{"compound": "Ba3Y2Si3O12", "space_group": "Ia-3d", "method": "r2SCAN", "V/N [Å³/atom]": 14.4}
{"compound": "intermetallic TiCoCu2", "space_group": "Pmmn", "method": "r2SCAN", "crystal density [g cm⁻³]": 8.03, "energy relative to the most stable decomposition products [meV atom⁻¹]": 99, "cohesive energy [eV per atom]": 4.41, "density of states at the Fermi energy [per eV per atom]": 0.37}
{"compound": "delta-WN", "space_group": "P-6m2", "system": "(0001) face", "method": "r2SCAN", "surface formation energy [J m-2]": 0.06}
{"compound": "neodymium aluminum nitride Nd8Al3N6", "space_group": "P-3m1", "system": "neutral vacancy on the Al sublattice, Al-rich conditions", "method": "r2SCAN", "E_form [eV]": 1.03}
{"compound": "Sr2AuO2Cl", "space_group": "R-3m", "method": "r2SCAN", "net magnetization [μB per atom]": 0.00}
{"compound": "cobalt zinc nitride Co2Zn2N", "space_group": "P4/mmm", "method": "r2SCAN", "shear modulus G [GPa]": 62, "modulus of elasticity in tension [GPa]": 165}
{"compound": "Y4AgGe2Si3", "space_group": "R-3m", "method": "r2SCAN", "formation enthalpy [eV per atom]": -0.74}
{"compound": "magnesium indium oxide Mg9In2O12", "space_group": "C2/m", "method": "r2SCAN", "compression modulus [GPa]": 160}
{"compound": "ThRu2B2", "space_group": "Fddd", "system": "(110) surface", "method": "r2SCAN", "vacuum work function [eV]": 4.40}
{"compound": "ReSb5O12(SO4)4", "space_group": "R3", "method": "r²SCAN+rVV10", "net magnetization [μB per atom]": 0.00}
{"compound": "Li2CdGeSe4", "space_group": "I-42m", "method": "r²SCAN+rVV10", "compression modulus [GPa]": 39}
{"compound": "Mg2Si2As3P", "space_group": "C2", "method": "r2SCAN", "crystal density [g cm⁻³]": 3.29, "energy relative to the most stable decomposition products [meV atom⁻¹]": 2, "cohesive energy [eV per atom]": 3.54}
{"compound": "intermetallic Tc3NiPd2", "space_group": "P21/m", "system": "neutral vacancy on the Ni sublattice", "method": "r2SCAN", "change in total supercell magnetisation on introducing a vacancy [Bohr magnetons]": 0.00}
{"compound": "lead titanium oxide Pb3TiO5", "space_group": "Pmc21", "method": "r²SCAN, of the electrons alone, at long wavelengths", "RI": 2.406, "optical anisotropy Δn": 0.120}
{"compound": "intermetallic BaPdGa6", "space_group": "P4/mmm", "system": "(1 0 1) face", "method": "r²SCAN+rVV10", "surface formation energy [J m-2]": 1.08}
{"compound": "LaBiAl2O6", "space_group": "Cmc21", "method": "r2SCAN", "r2SCAN electronic dielectric constant": 5.03}